First-principles data

formula, case, method, remark, "removal energy at the easiest site found, with any ligands taken from the surface [eV]"
initially clean GaAs(110) after adsorption of 4.4 Br atoms per nm², "removal of one surface atom as GaBr(g), surface unit cell of 1.35 nm²", r²SCAN+rVV10, "not checked against measurements; a rebuilt layer, which a real surface needn't reach; an upper bound", 3.52
initially clean ZrN(100) after adsorption of 4.8 F atoms per nm², "removal of one surface atom as ZrF4(g), surface unit cell of 0.84 nm²", RPBE//r²SCAN+rVV10, not checked against measurements; an upper bound, 3.86
"initially unpassivated, dimerized germanium (100) in the buckled p(2×2) structure, after adsorbing 3.1 iodine atoms per nm²", "removal of one surface atom as GeI(g), surface unit cell of 1.28 nm²", r²SCAN+rVV10, not checked against measurements; an upper bound, 4.37
"(110) face of W carrying half a monolayer of O adatoms in threefold hollows with 2×1 periodicity, following adsorptive uptake of 14.2 F per nm²", "removal of one surface atom as WOF4(g), surface unit cell of 1.13 nm²", RPBE//r²SCAN+rVV10, "not checked against measurements; a rebuilt layer, which a real surface needn't reach; an upper bound", 0.32
"4H-SiC(000-1) with one H per top C atom, after an uptake of 6.1 HCl nm⁻²", "removal of one surface atom as SiCl3(g), surface unit cell of 0.98 nm²", rev-vdW-DF2//r²SCAN+rVV10, "not checked against measurements; a rebuilt layer, which a real surface needn't reach; an upper bound; on the hexagonally stacked one of this polytype's two terraces", 2.94
"(110) face of Mo carrying half a monolayer of O adatoms in threefold hollows with 2×1 periodicity, following adsorptive uptake of 10.7 Cl per nm²", "removal of one surface atom as MoO2Cl2(g), surface unit cell of 1.12 nm²", rev-vdW-DF2//r²SCAN+rVV10, "not checked against measurements; a rebuilt layer, which a real surface needn't reach; an upper bound", 2.78
"F-for-NH2 exchanged GaN(10-10) at 6.1 per nm², with one NH2 on each top Ga and one H on each top N before the exchange", "removal of one surface atom as GaF3(g), surface unit cell of 0.99 nm²", rev-vdW-DF2//r²SCAN+rVV10, not checked against measurements; an upper bound, 6.58
"initially bare Si(111), with adatoms and rest atoms (2×2), after adsorbing 5.9 HF per nm²", "removal of one surface atom as SiF2(g), 1.53 nm² cell", r²SCAN+rVV10, "not checked against measurements; a rebuilt layer, which a real surface needn't reach; an upper bound", 2.38
"TiO2(001) (anatase, initially bare) after HBr adsorption to a surface coverage of 10.9 per square nanometer", "removal of one surface atom as TiBr4(g), surface unit cell of 1.28 nm²", HSE06//r²SCAN+rVV10, "not checked against measurements; a lower structure may exist; a rebuilt layer, which a real surface needn't reach; an upper bound; the starting surface has a lower form", -0.18
diamond(100)-(2×1):H (one H on each dimer atom) with 3.0 HF/nm² adsorbed, "removal of one surface atom as CH2(g), surface unit cell of 1.01 nm²", HSE06//r²SCAN+rVV10, "not checked against measurements; a rebuilt layer, which a real surface needn't reach; an upper bound", 6.17
"F-substituted TiO2-terminated tetragonal SrTiO3(001), initially bare, with 2.5 O per nm² each swapped for 2 F", "removal of one surface atom as SrF2(g), surface unit cell of 1.21 nm²", rev-vdW-DF2//r²SCAN+rVV10, not checked against measurements; an upper bound, 4.63
initially bare Cu2O(111) surface at HCl coverage of 7.3 nm⁻², "removal of one surface atom as H2O(g), surface unit cell of 1.24 nm²", rev-vdW-DF2//r²SCAN+rVV10, "not checked against measurements; a rebuilt layer, which a real surface needn't reach; an upper bound", 0.97